Calculated properties

## Ti6CuNi [P4/mmm]
vdW-DF-cx results
density of states within about 0.4 eV of the Fermi level: 1.141 states/eV per atom

## monoclinic ordered Sn0.4Si0.6 [Cm], In_Sn center (site 1 of 4), 1 in 12
hybrid DFT (HSE06) results
density of states within about 0.4 eV of the Fermi level: 0.069 states/eV per atom

## D022 VAl3 [I4/mmm]
hybrid DFT (HSE06) results
remark: doubtful: the average over energy may be far from the value at the Fermi level itself, and can even change the other way
density of states within about 0.4 eV of the Fermi level: 0.195 states/eV per atom

## Mg6Pd2AlGa [Pmm2]
DFT (PBEsol) results
density of states within about 0.4 eV of the Fermi level: 0.362 states/eV per atom

## orthorhombic TiMo5IrAg [Pmm2], Pb_Ag center, 1 in 4
DFT (r2SCAN) results
density of states within about 0.4 eV of the Fermi level: 0.935 states/eV per atom

## A15 V3Ir [Pm-3n], As_Ir center, 1 in 8
DFT (PBEsol) results
density of states within about 0.4 eV of the Fermi level: 0.839 states/eV per atom

## triclinic Ge4C [P-1]
SG4 results
density of states within about 0.4 eV of the Fermi level: 0.083 states/eV per atom

## orthorhombic CuSbSnS4 [Imma]
hybrid DFT (HSE06) results
density of states within about 0.4 eV of the Fermi level: 0.120 states/eV per atom